DFT results

| Formula | System | Theory | Remark | Segregation energy from a substitutional site in bulk CoSi2 (negative if bound) [eV] |
|---|---|---|---|---|
| Ta_Co at the Σ11 (113)[11̄0] symmetric tilt grain boundary in CaF2-type CoSi₂ | one solute per 0.94 nm² of GB, occupying the Co site that is most compressed | r2SCAN meta-GGA | not checked against measurements; the solute relaxes over 1 Å off that site | -0.23 |